Computed values

r2SCAN meta-GGA predicts that CrWPt6 intermetallic (P-6m2, no. 187) has a cell volume per atom of 15.1 Å3/atom.